Crystal, Space group, Method, Mean Bader atomic volume of francium [Å^3], Mean Bader atomic volume of selenium [Å^3], Mean Bader atomic volume of iodine [Å^3]
Fr2SeI4, I4/mmm, r²SCAN+rVV10, 44.6, 30.5, 51.5